Simulation summary

* quartz (silicon(IV) oxide) (No. 154), N_O-Na_i, in its lowest form at each charge: r2SCAN (remark: not checked against measurements) lowest principal value of the force dipole tensor at defect charge q = 0 (positive when it dilates the crystal) 0.7 eV, middle principal value of the elastic dipole tensor P_ij at q = 0 (positive = expands the crystal) 3.0 eV, highest principal component of the elastic dipole tensor, P_max (charge state 0, positive for expansion of the host) 11.1 eV
* zircon-type hafnium(IV) silicate, point defect Mn_i: HSE06 (remark: a lower state may be missing; this method missed its lab check on levels) zero-phonon line energy E_ZPL for capture of a hole by the defect with charge +1 4.37 eV, reorganisation energy λ for hole capture by a centre of charge +1 1.01 eV, ⟨ħω⟩ (h⁺ capture, initial q = +1) 71 meV, lower-bound estimate of the Huang–Rhys parameter S for hole trapping in charge state +1 14.3, classical barrier height E_b for nonradiative h⁺ capture at q = +1 2.79 eV, luminescence peak if a centre of charge +1 captures a hole radiatively 3.36 eV
* atomic hydrogen adsorbed on the Al-terminated (100) surface of RuAl with 16.7 preadsorbed oxygen atoms per nm², 1.07 nm² cell: rev-vdW-DF2 (remark: the surface itself rearranges; the layer rearranges into a lower form than its reference; the layer has a lower arrangement that the search missed) closest H(ads)–Ru(surf) contact 1.76 Å
* amorphous indium-gallium oxide (1:5 In:Ga), O atom (bonded to 3 Ga; 2.77 Å from the defect) (the lower in coupling of 2 such) at an O vacancy with one H 2.9 Å away (charge -1; as H on metal; the missing O was bonded to 4 Ga; the metals nearest to the vacant site are Ga at 1.4 Å, Ga at 1.5 Å, Ga at 2.4 Å, Ga at 3.5 Å and Ga at 3.8 Å): HSE06 on r²SCAN geometries (remark: such values missed their lab check; a learned potential made the glass; metals trap two of the electrons, and in HSE06 such forms are almost never as stable as charge +1) C_Q(¹⁷O) 4.70 MHz
* cubic columbium carbide (NbC) (No. 225), La diffusion by exchange with a vacancy, on Nb's site, paired with a vacancy of Nb: RPBE on r²SCAN geometries (remark: not checked against measurements; the ideal crystal is unstable in this method; may not be converged with the cell's size; the host rearranges differently round the pair and the lone vacancy; in the lowest pair an atom of C has filled the Nb vacancy and left its own site empty) E_b(solute–vacancy), with E_b > 0 for attraction 0.79 eV
* adsorbate-free Mo (110) facet, Cl atom (bonded to W, and to 3 Mo of the surface; one of 2 alike) of intact adsorbed WOCl4, coverage 0.89 per nm²: RPBE ΔSCF on r²SCAN+rVV10 geometries (remark: its lab check passed, but had no case like this; partly dissociated, with a bond stretched by over 18%; at best metastable, as a reacted form is lower) E_B(Cl 2p3/2) (E_F = 0, calibrated to one experimental line) 199.49 eV
* Pt adatom on Ir(110): transition-state theory on r²SCAN+rVV10 with PBEsol's prefactor (remark: this method missed its lab check on barriers; the program warned about an electronic state; the slab's magnetism may be an artefact) site-to-site jump frequency per path along the easiest direction at 25 °C 0.0013 s⁻¹, site-to-site jump frequency per path along the easiest direction at 100 °C 1.4 s⁻¹, site-to-site jump frequency per path along the easiest direction at 250 °C 3900 s⁻¹, site-to-site jump frequency per path along the easiest direction at 400 °C 320000 s⁻¹
* aluminium nitride (AlN), O_N-Si_Al, charge +1, spin 1/2, about Cs symmetry, nucleus: Si with 3 N at 1.78 Å, part of the defect and with the most spin: PBEsol on HSE06 geometries (remark: this charge is never the stable one; the isotropic part lacks core polarization) Fermi-contact hyperfine coupling a for silicon-29 -805 MHz, ²⁹Si anisotropic HFCC A_aniso (A∥ = A_iso + 2A_aniso) -53.7 MHz
* polar orthorhombic (Pca21) Hf0.75Zr0.25O2 with Ge on 3.12% of the cation sites, stress-free, one quasi-random Hf23Zr8GeO64 cell, uniform polarization reversal through the tetragonal structure: HSE06 on r²SCAN+rVV10 geometries (remark: not checked against measurements) polarization switching barrier 40.1 meV per formula unit
* methanol molecule adsorbed on the clean (100) surface of TaC, coverage 0.78 per nm², intact: r²SCAN+rVV10 (remark: this method missed its lab check) adsorption energy (negative if bound) -1.00 eV
* In-Ga-Zn oxide (amorphous, 4:1:1 metal atomic ratio), O atom (bonded to 2 In and 1 Ga at 1.84 to 2.13 Å), defect-free, quenched sample 7: HSE06 on r²SCAN geometries (remark: such values missed their lab check; a learned potential made the glass) C_Q(¹⁷O) 5.68 MHz
* substitutional chlorine impurity (Cl_O) in amorphous In-Ga-Zn-O of composition In:Ga:Zn = 1:2:1: HSE06 (remark: a learned potential made the glass; not checked against measurements; a lower hop is often missed; one hop doesn't show how mobile it is) standard deviation over sites of the lowest single-hop barrier for Cl migration, charge +1 0.29 eV
* In-Ga-Zn oxide (amorphous, 1:4:1 metal atomic ratio), O atom (bonded to 3 Ga; 3.15 Å from the defect) at interstitial H (charge -1; as a hydroxyl; nearest metals Ga at 2.4 Å, Zn at 2.5 Å, Ga at 2.8 Å, In at 2.8 Å and Zn at 3.0 Å): r2SCAN (remark: such values missed their lab check; a learned potential made the glass; metals trap two of the electrons, and in HSE06 such forms are almost never as stable as charge +1) C_Q(¹⁷O) 5.00 MHz, quadrupolar asymmetry parameter η_Q 0.55
* gas-phase protolysis MoH2Cp2 + HN(CH3)2 → MoH(N(CH3)2)Cp2 + H2: PBE0-D3(BJ)//ωB97X-D3(BJ) (remark: the same calculation in ωB97M-V missed its lab check on transition metals' reaction enthalpies) heat of reaction ΔH at 298 K 56.3 kJ mol⁻¹
* amorphous In2O3, O atom (bonded to 4 In at 2.11 to 2.34 Å), defect-free, quenched sample 6: HSE06 on r²SCAN geometries (remark: such values missed their lab check; a learned potential made the glass) C_Q(¹⁷O) 4.72 MHz
* activated complex for hydrogen diffusion into the (210) face of TiSi terminated by silicon and titanium, axes b < c < a, the most weakly bound atom of an adsorbed layer of 10.3 H atoms/nm² (10 per cell), with the others left on the surface, between its most stable site on the surface and that up to 2.15 Å deep: rev-vdW-DF2 (remark: the saddle leads to a state with another adatom moved) perpendicular height of hydrogen measured from the outermost atoms of the clean surface -0.41 Å, shortest d(H–Si) 1.63 Å, shortest d(H–Ti) 1.81 Å, shortest distance from this hydrogen atom to another hydrogen atom of the layer 2.31 Å, q_Bader(H) -0.75 e
* Si(110) with adsorbed H covering the rest of the surface, band of the antisymmetric Si-H stretch of SiH2 bonded to Cl and Ge (one mode per cell) at the reacting site after the step SiH2Cl2(g) → SiH2Cl* + Cl* (at two bonded surface atoms (bare Ge and bare Ge)), 1.3 nm² cell: PBEsol (remark: not checked against measurements; the product may have lower forms) integrated IR absorption intensity per cell, polarised along the surface normal 0.2 km/mol
* SnF4 (001), reaction Sn(acnac)* + F* + Hacnac(g) → Sn(acnac)2* + HF(g) (acnac = 4-iminopent-2-en-2-olate) at a top Sn atom (originally bonded to 6 F), 1.65 nm² cell: ωB97M-V//r²SCAN+rVV10 (remark: not checked against measurements) ΔE_rxn for the ligand-uptake step -0.28 eV
* ordered Hf0.5Zr0.5O2 (No. 7), point defect Ge_Hf, net spin 0 μB at charge 0 and 1 μB at charge -1: r2SCAN (remark: one charge is never the lowest (negative U); one vibration describes it poorly; the host also self-traps holes; from an extrapolated curve; such barriers missed their lab check, and real ones can be far lower) Marcus-theory energy barrier to hole capture, initial charge -1 0.41 eV
* an As dangling bond (backed by one As, one Ga and one In) with O in place of the As near the interface of Al2O3 on As-terminated In0.5Ga0.5As(001), 1.3 Å into the In0.5Ga0.5As from interface 2, the lower As-terminated (001) face of In0.5Ga0.5As against Al2O3: HSE06 (remark: one site in one model; one charge is only metastable; the defect moves or rebonds away from this site; this method missed its lab check) (+2/0) charge transition level above the VBM of In0.5Ga0.5As -0.60 eV, (-1/-2) charge transition level above the VBM of In0.5Ga0.5As 0.57 eV
* hydroxylated (-111) surface of monoclinic HfO2, bearing 2.3 terminal and 2.3 bridging OH groups per square nanometre, reaction O-H* + VCl4 → O-VCl3* + HCl (first ligand exchange), 1.31 nm² cell: rev-vdW-DF2//r²SCAN+rVV10 (remark: r2SCAN+rVV10 missed its lab check on barriers; a higher saddle may lie on the way; a lower path may exist; no saddle was found; other bonds change too) reaction barrier referenced to the starting point of the path 1.75 eV
* Hf replacing Si near the interface of (100)-oriented orthorhombic Hf0.5Zr0.5O2 on amorphous SiO2, 6.0 Å into the amorphous SiO2 from interface 2, at a site bonded to 4 O, Fermi level at the VBM of orthorhombic Hf0.5Zr0.5O2, against hcp Hf and Si: r2SCAN (remark: one site in one model; not checked against measurements) formation energy of the defect with charge q = 0 -0.37 eV
* one added water molecule (whole or as two hydroxyls) in amorphous In-Zn oxide (In:Zn = 2:1): HSE06 (remark: a learned potential made the glass; not checked against measurements, and a related check on crystals missed) spread (standard deviation) across near-void sites of the two-hydroxyl energy relative to the whole molecule 0.39 eV
* amorphous HfO2 sandwiched between Ti3AlC(001) electrodes, added Al atom (bonded to 4 O at 1.74 to 1.81 Å; 2.9 Å into the amorphous HfO2 from the electrode's outer plane) at Al on Hf's site (2.9 Å into the amorphous HfO2 from the electrode's outer plane) in a stack: r2SCAN (remark: one small model of the interface; includes a wider rearrangement of the stack; the stack's own moments are left out) net atomic charge of Al from Bader analysis of the ground state 2.58 e, number of electrons gained by the core-ionized atom in bands within ~1 eV of E_F 0.03
* polar orthorhombic (Pca21) HfO2 with Ti on 6.25% of the cation sites, (001) film at +2% biaxial strain, one quasi-random Hf30Ti2O64 cell, lowest unconstrained path found for polarization reversal in 32 formula units: HSE06 on r²SCAN+rVV10 geometries (remark: not checked against measurements; the path passes a structure below both polar states; its saddle is one of uniform reversal) polarization switching barrier 3.0 meV per formula unit
* hydroxylated β-Ga2O3(010), with 5.8 terminal OH and 5.8 bridging OH per nm², C atom (in C4H10GaO3; bonded to 2 H, C and Ga; C-C 1.54 Å, C-Ga 1.97 Å) of the adsorbed product of the step O-GaEt2* + O3 → O-GaEt(CH2CH2-OOOH)* (earlier: GaEt3 binds at O-H and loses Et as C2H6), coverage 0.73 per nm²: r²SCAN ΔSCF on r²SCAN+rVV10 geometries (remark: not checked against measurements; the product may have lower forms) core-level binding-energy shift of C 1s with respect to C bonded to 2 H, C and Ga in GaEt3 vapor -0.94 eV, initial-state contribution to ΔE_B(C 1s) relative to C bonded to 2 H, C and Ga in gas-phase Ga(C2H5)3 0.18 eV, final-state (screening) part of the C 1s shift (relative to C bonded to 2 H, C and Ga in gaseous GaEt3) -1.12 eV
* In-Ga-Zn oxide (amorphous, 2:1:3 metal atomic ratio), Zn atom (bonded to 5 O; 3.72 Å from the defect) at interstitial H (charge -1; as H on metal; nearest metals Zn at 1.9 Å, In at 1.9 Å, Zn at 2.1 Å, Zn at 2.2 Å and In at 3.4 Å): HSE06 on r²SCAN geometries (remark: such values missed their lab check; a learned potential made the glass; usually not the lowest form at this charge; includes a lasting rearrangement of the glass) QCC C_Q for Zn-67 17.5 MHz
* elementary step CH3CH2OH* ⟶ CH3CHOH* + H* on a Ru(0001) surface precovered with trimethylenemethane, C(CH2)3, at 2.9 nm⁻², 1.02 nm² cell, tmm: trimethylenemethane: optB88-vdW//rev-vdW-DF2 (remark: the same calculation in rev-vdW-DF2 missed its lab check on clean surfaces' barriers; it binds differently on the clean surface) transition-state energy relative to that on the clean surface, both referenced to the gas phase 1.26 eV
* conversion of adsorbed CCHCHCHCC and adsorbed oxygen into adsorbed CCCHCHCC and adsorbed OH on Rh(100): rev-vdW-DF2 (remark: this method missed its lab check) activation energy relative to the separately adsorbed reactants 1.50 eV
* Zn(C2H5)2* + WCl6* → Zn(C2H5)2Cl* + WCl5* on W(110): RPBE//rev-vdW-DF2 (remark: only an estimate, as no saddle converged) activation energy relative to the separately adsorbed reactants 0.84 eV
* orthorhombic disilicon dinitride oxide (Si2N2O) (No. 36), Al_Si-H_i, in its lowest form at each charge: HSEsol (remark: one charge would lose its carrier to a band; not checked against measurements) trap level E_t − E_v (+1/0) -0.01 eV, pressure derivative of the (+1/0) level position above the valence-band maximum 14 meV/GPa, pressure dependence of the (+1/0) level depth below E_C, d(E_C − E_T)/dP 45 meV/GPa
* zinc-blende boron monoarsenide, point defect H_i, net spin 1 μB at charge 0 and 0 μB at charge -1, in a metastable form at charge 0: HSE06 total mass-weighted distortion ΔQ (0/-1) 1.95 amu^½ Å, ΔR_max between charge states 0 and -1 0.44 Å